Formula, Symmetry, System, Theory, Result
Cs2AgGaCl6, P-3m1, under uniaxial strain of +2.4% in the [0001] direction, GGA-PBE, energy difference ΔE with respect to the unstrained lattice 1.328 meV/atom; σ_uniaxial (tensile > 0) 0.695 GPa
TaW4GeSi9, I4mm, -0.5% biaxial strain in the (001) plane, PET-OMAD-S (machine-learned potential), energy difference ΔE with respect to the unstrained lattice 0.943 meV/atom; average of the two in-plane principal stresses (tension taken as positive) -2.228 GPa
ordered Zr0.5Hf0.5O2, P-4m2, "biaxially strained by +2% in the (001) plane, cell otherwise fixed", AM05, energy difference ΔE with respect to the unstrained lattice 15.36 meV/atom; average of the two in-plane principal stresses (tension taken as positive) 11.02 GPa
Pb7SeTe6, C2/m, "(001) biaxial strain, ε = +1.6%", GFN1-xTB (tight binding), energy difference ΔE with respect to the unstrained lattice 5.331 meV/atom; average of the two in-plane principal stresses (tension taken as positive) 1.800 GPa
ZrTi2GeO8, Cm, under +1.5% shear between [100] and [010], rigid-ion Morse (force field), energy difference ΔE with respect to the unstrained lattice 0.434 meV/atom; σ_shear 0.777 GPa
hafnium(IV) oxide, P42/nmc, "biaxially strained by -3% in the (110) plane, cell otherwise fixed", GGA-PBE, energy difference ΔE with respect to the unstrained lattice 31.59 meV/atom; average of the two in-plane principal stresses (tension taken as positive) -15.91 GPa
InSbTe3, -, "2D form, biaxial strain ε_∥ = +3.2%", GGA-PBEsol, energy difference ΔE with respect to the unstrained lattice 12.93 meV/atom; average in-plane stress (tensile positive) 2.134 N/m
Mg3MnTe4, P-4m2, +1.5% biaxial strain in the (001) plane, MACE-MPA-0 (machine-learned potential), energy difference ΔE with respect to the unstrained lattice 1.735 meV/atom; average of the two in-plane principal stresses (tension taken as positive) 0.538 GPa
CsCl-type ruthenium monosilicide, -, "biaxially strained by +2% in the (001) plane, cell otherwise fixed", GGA-PBE, energy difference ΔE with respect to the unstrained lattice 18.17 meV/atom; average of the two in-plane principal stresses (tension taken as positive) 11.12 GPa
Pb6SeTe5, P-3m1, "+2% strain along [11-20], no Poisson relaxation", r²SCAN, energy difference ΔE with respect to the unstrained lattice 3.159 meV/atom; σ_uniaxial (tensile > 0) 1.464 GPa
ordered Hf0.5Ti0.5O2, C2/m, under uniaxial strain of -3% in the [010] direction, PET-OMAD-S (machine-learned potential), energy difference ΔE with respect to the unstrained lattice 7.522 meV/atom; σ_uniaxial (tensile > 0) -5.405 GPa
Li2TaNbO6, R-3, +0.75% uniaxial strain along [0001], SevenNet-l3i5 (machine-learned potential), energy difference ΔE with respect to the unstrained lattice 0.352 meV/atom; σ_uniaxial (tensile > 0) 1.379 GPa
cadmium difluoride, -, "2D form, uniaxial Δa/a_0 = +3.2% at fixed transverse dimensions, with a the shortest lattice vector", PET-OMat-S (machine-learned potential), energy difference ΔE with respect to the unstrained lattice 4.722 meV/atom; 2D uniaxial stress σ (positive in tension) 1.281 N/m
PbSnSe2, R-3m, "+3.6% strain along [11-20], no Poisson relaxation", r²SCAN, energy difference ΔE with respect to the unstrained lattice 9.748 meV/atom; σ_uniaxial (tensile > 0) 2.947 GPa
Ba2SrTi3O9, P-3m1, under uniaxial strain of -1% in the [11-20] direction, GGA-PBE, energy difference ΔE with respect to the unstrained lattice 1.178 meV/atom; σ_uniaxial (tensile > 0) -2.759 GPa
ordered Sr0.5Ca0.5RuO3, I-42m, "(001) biaxial strain, ε = +0.5%", SevenNet-l3i5 (machine-learned potential), energy difference ΔE with respect to the unstrained lattice 0.381 meV/atom; average of the two in-plane principal stresses (tension taken as positive) 1.013 GPa
CdZnSSe, P3m1, +2% biaxial strain in the (0001) plane, Stillinger-Weber (force field), energy difference ΔE with respect to the unstrained lattice 8.053 meV/atom; average of the two in-plane principal stresses (tension taken as positive) 2.674 GPa
MgZn3O4, I-42m, +0.75% biaxial strain in the (001) plane, rigid-ion Morse (force field), energy difference ΔE with respect to the unstrained lattice 0.291 meV/atom; average of the two in-plane principal stresses (tension taken as positive) 0.516 GPa
CaMnPb2, I-4m2, "biaxially strained by +2% in the (001) plane, cell otherwise fixed", SevenNet-l3i5 (machine-learned potential), energy difference ΔE with respect to the unstrained lattice 6.280 meV/atom; average of the two in-plane principal stresses (tension taken as positive) 1.813 GPa
ordered W0.5Mo0.5SSe, -, "2D form, uniaxial Δa/a_0 = +3.2% at fixed transverse dimensions, with a the shortest lattice vector", r²SCAN, energy difference ΔE with respect to the unstrained lattice 11.59 meV/atom; 2D uniaxial stress σ (positive in tension) 3.838 N/m
NbTiV2Si4, Pmmm, "(010) biaxial strain, ε = +2%", PET-OMat-S (machine-learned potential), energy difference ΔE with respect to the unstrained lattice 9.845 meV/atom; average of the two in-plane principal stresses (tension taken as positive) 5.324 GPa
CdIn2SnSb4, Cm, "(001) biaxial strain, ε = -0.75%", GGA-PBEsol, energy difference ΔE with respect to the unstrained lattice 0.832 meV/atom; average of the two in-plane principal stresses (tension taken as positive) -0.496 GPa
Hf4Zr4C3N5, Cm, under +5.4% shear between [100] and [010], PET-MAD-S 1.6 (machine-learned potential), energy difference ΔE with respect to the unstrained lattice 21.03 meV/atom; σ_shear 10.22 GPa
ZrTiN2, P4/mmm, "+3% uniaxial strain along [001], other dimensions held", PET-MAD-S 1.6 (machine-learned potential), energy difference ΔE with respect to the unstrained lattice 14.16 meV/atom; σ_uniaxial (tensile > 0) 13.27 GPa